[r2SCAN meta-GGA] SrCo2SbN in Cmcm: formation energy = -0.41 eV per atom
[r2SCAN meta-GGA] hexagonal C2 Sb1 Sc4 Sn1 in P6̄m2: nearest neighbours (Sc–C) = 2.29 Å, nearest neighbours (Sc–Sb) = 3.08 Å, nearest neighbours (Sc–Sn) = 3.15 Å
[r²SCAN+rVV10] cubic Br6 Cs2 Na1 Nb1 in Fm3̄m: distance to the next valence band of its spin = 0.01 eV
[r²SCAN+rVV10] H2SeBr6 in C2/c: volume = 27.1 Å³ per atom